thorium monosilicide (ThSi) [P6₃/mmc] by PBEsol (remark: without LO-TO splitting) => top zone-centre optical mode 258 cm-1